{"compound": "WCu2In intermetallic", "space_group": "P4/mmm", "method": "PET-MAD-S 1.6 (machine-learned potential)", "volume per atom [A^3/atom]": 15.0}
{"compound": "yttrium scandium gold germanide (YScAu2Ge2)", "space_group": "P3m1", "system": "biaxially strained by +0.8% in the (0001) plane", "method": "r²SCAN", "lowest ω_opt(Γ) (< 0 if imaginary) [cm^-1]": 67.89}
{"compound": "chromium nickel phosphide (CrNiP)", "space_group": "P-62m", "method": "SevenNet-0 (machine-learned potential)", "volume per atom [A^3/atom]": 11.5}
{"compound": "alpha-quartz GeO2", "space_group": "P3121", "system": "+4.5% shear strain between [1-100] and [11-20]", "method": "rigid-ion Morse (force field)", "strain energy E_s [meV/atom]": 3.184, "shear stress [GPa]": 1.373}
{"compound": "scandium copper sulfide (ScCuS2)", "space_group": "R-3m", "method": "HISS", "remark": "without LO-TO splitting", "top zone-centre optical mode [cm^-1]": 440}
{"compound": "MnRe3Ga4Si4", "space_group": "I4mm", "system": "+3% uniaxial strain along [110]", "method": "r²SCAN", "volume per atom [A^3/atom]": 13.5}
{"compound": "Pb4CGe3", "space_group": "P-4m2", "method": "GGA-PBEsol", "density of states within about 0.2 eV of the Fermi energy [states/eV per atom]": 0.253, "arithmetic mean of the Voigt and Reuss shear moduli [GPa]": 18.45, "isotropic Young's modulus in the Voigt–Reuss–Hill (VRH) scheme [GPa]": 49.17, "single-crystal elastic constant C11 [GPa]": 69.91, "single-crystal elastic constant C12 [GPa]": 38.33, "single-crystal elastic constant C13 [GPa]": 39.65}
{"compound": "ordered Sn0.5Si0.125Ge0.375", "space_group": "Cm", "system": "uniaxial ε_[001] = +1%, ε_⊥ = 0", "method": "r²SCAN", "lowest ω_opt(Γ) (< 0 if imaginary) [cm^-1]": 41.84}
{"compound": "Rh7Co intermetallic", "space_group": "Fm-3m", "method": "MACE-MPA-0 (machine-learned potential)", "remark": "not the ground state", "longitudinal wave speed c_L in a polycrystal [km s⁻¹]": 6.377, "polycrystalline transverse sound velocity [km s⁻¹]": 3.556, "Debye characteristic temperature from elastic data [K]": 489.8}
{"compound": "ZrAu intermetallic", "space_group": "P4/nmm", "method": "LDA", "density of states within about 0.2 eV of the Fermi energy [states/eV per atom]": 0.520, "mean magnitude of the group velocity on the Fermi surface [10⁵ m/s]": 5.180}
{"compound": "CuCo5 intermetallic", "space_group": "P-62m", "method": "PET-OMat-S (machine-learned potential)", "single-crystal elastic constant C44 [GPa]": 70.02, "Poisson's ratio (Hill)": 0.299, "longitudinal wave speed c_L in a polycrystal [km s⁻¹]": 5.642, "polycrystalline transverse sound velocity [km s⁻¹]": 3.022, "Debye characteristic temperature from elastic data [K]": 452.4}
{"compound": "calcium zirconium tin oxide (CaZrSn2O7)", "space_group": "C2", "method": "HSE", "remark": "doubtful", "harmonic mean of the directional hole effective masses [mₑ]": 4.619}
{"compound": "ScTaN2O", "space_group": "Pmc21", "method": "HSE", "calculated band-gap energy [eV]": 2.46}
{"compound": "gold indium antimonide (Au3InSb2)", "space_group": "I4/mmm", "system": "strained +3.6% in shear between [100] and [001]", "method": "rev-vdW-DF2", "density of states within about 0.2 eV of the Fermi energy [states/eV per atom]": 0.463, "strain energy E_s [meV/atom]": 0.311, "shear stress [GPa]": 0.137}
{"compound": "HfTeSe", "space_group": "C2/m", "system": "external pressure of 2 GPa", "method": "r2SCAN+D3(BJ)", "unit-cell parameter a [angstrom]": 14.09, "b-axis lattice constant [angstrom]": 3.823, "lattice parameter c [angstrom]": 6.602, "volumetric mass density [g/cm³]": 8.010, "mean nearest-neighbour distance [angstrom]": 2.720, "shortest bond length from Te to its first coordination sphere [angstrom]": 2.866}
{"compound": "Ir2PtCuAl4 intermetallic", "space_group": "C222", "method": "r²SCAN", "e-ph coupling constant": 0.236, "mean free path l_e of conduction electrons at room temperature [nm]": 12.07}